At the r2SCAN+rVV10 level, Ag2MgSiO4 in Pc shows a ρ_calc of 5.37 g/cm³, an E_hull (compound itself excluded from the hull) of 40 meV atom⁻¹ and an E_coh of 5.01 eV atom⁻¹. According to r2SCAN+rVV10, CaP2O6N2H6 in P-3 has a ρ_calc of 2.39 g/cm³, an E_hull (compound itself excluded from the hull) of 2 meV atom⁻¹ and an E_coh of 4.63 eV atom⁻¹. At the r²SCAN level, Ti2BC in P21/m shows a ρ_calc of 4.58 g/cm³, an E_hull (compound itself excluded from the hull) of 28 meV atom⁻¹, an E_coh of 6.75 eV atom⁻¹ and a total density of states (TDOS) at E_F of 0.33 per eV per atom. At the r²SCAN level, HfTa2B2C2 in R-3m shows a ρ_calc of 13.15 g/cm³, an E_hull (compound itself excluded from the hull) of 17 meV atom⁻¹, an E_coh of 7.98 eV atom⁻¹ and a total density of states (TDOS) at E_F of 0.14 per eV per atom. At the r2SCAN+rVV10 level, Hg5Cd41Te in P3 shows a ρ_calc of 9.08 g/cm³, an E_hull (compound itself excluded from the hull) of 21 meV atom⁻¹, an E_coh of 1.30 eV atom⁻¹ and a total density of states (TDOS) at E_F of 0.23 per eV per atom. At the r2SCAN+rVV10 level, half-Heusler MgNiSb shows a ρ_calc of 6.26 g/cm³, an E_hull (compound itself excluded from the hull) of -49 meV atom⁻¹, an E_coh of 3.61 eV atom⁻¹ and a total density of states (TDOS) at E_F of 0.47 per eV per atom. At the PBEsol level, RbYPt4 in R-3m shows a ρ_calc of 13.69 g/cm³, an E_hull (compound itself excluded from the hull) of 88 meV atom⁻¹ and a total density of states (TDOS) at E_F of 0.65 per eV per atom. At the r2SCAN+rVV10 level, CaYSi2Te6 in P21 shows a ρ_calc of 5.17 g/cm³, an E_hull (compound itself excluded from the hull) of 83 meV atom⁻¹, an E_coh of 3.90 eV atom⁻¹ and a total density of states (TDOS) at E_F of 0.59 per eV per atom.